Calculated properties

[r2SCAN+rVV10] H₂ on the clean Ti-terminated TiN(111) surface, non-dissociative adsorption, θ = 1.08 nm⁻² (remark: the slab's magnetism is unchecked; the slab's magnetism is probably much exaggerated; at best metastable, as a reacted form is lower in r2SCAN+rVV10): d_min(H_ads-Ti_surf) = 1.88 Å, largest change in H-H bond length on adsorption = 0.119 Å